| compound | space group | theory | ab-plane hole mass [m_e] | mh* (∥ c) [m_e] |
|---|---|---|---|---|
| Cs2PdI2Cl4 | I4/mmm, tetragonal | r2SCAN+rVV10 | 1.6 | 1.1 |